Calculated properties

formula, space group, case, method, remark, result
Au2SnBi2, P21/m, "(010) surface, 8.6 Å film", HSE06, doubtful, density of states within about 0.2 eV of the Fermi energy 0.294 states/eV per atom
TaPt₂S₃Se₃, Cm, "atomically thin sheet, 2 ML", rVV10, doubtful, vacuum work function 4.84 eV
ZrTa5Mo6, Immm, "(001) surface, 13.6 Å film", r²SCAN, -, surface energy γ 2.87 J/m^2
InAl₂NP₂, Imm2, "(100) face, 5.6 Å thick layer", HSE06, -, calculated bandgap 1.70 eV
Pd₂Al, Pnma, -, GGA-PBEsol, -, calculated bandgap 0.00 eV
Ca2Pd4ZnSb3, P-4m2, "neutral Pd vacancy (site 1 of 3), 30-atom cell, from the pure elements", SCAN+rVV10, doubtful: it includes the strain energy of another functional's geometry, formation enthalpy 1.29 eV
Rb6TeSe5, P31m, -, SevenNet-0+D3(BJ) (machine-learned potential), doubtful: it relaxed to a cell whose proportions differ from the given one's by over 8%, arithmetic mean of the Voigt and Reuss shear moduli 10.47 GPa; E_Hill 26.32 GPa; ω_max(Γ) of the simulation cell 125.4 cm^-1; enthalpy of mixing ΔH_mix from the P6̄2m end members RbSe and RbTe -11.87 meV per atom; ν_VRH 0.257; longitudinal sound speed in the polycrystalline material 2.931 km s⁻¹
Rh₃Sn, Pm3̄m, "(111) face, 4.5 Å thick layer", r²SCAN, -, calculated bandgap 0.00 eV
Ba₃MnGe₂O₈, P3̄m1, "V_O× (2-fold site), 28-atom simulation cell", r²SCAN, -, total magnetization of the cell 9.999 μ_B; maximum spin magnetic moment on a single atom 4.524 μ_B
ramsdellite TiO₂, -, "Ir_Ti, 1-in-8 replacement", HSE06, -, cell parameter a 9.472 Å; cell length b 2.968 Å; lattice parameter c 4.871 Å; mean dopant-site bond length (CN = 6) 1.995 Å; ΔV/V (per-atom volumes) 0.485 %
Sc₆O₅, C2/m, "V_Sc× (site 1 of 2), 33-atom simulation cell", HSE06, -, density of states within about 0.4 eV of the Fermi energy 0.360 states/eV per atom
Ti₅Te, Cmmm, "V_Ti× (site 3 of 3), in the titanium-rich limit, using a cell of 36 atoms", r2SCAN+rVV10, -, formation enthalpy 1.96 eV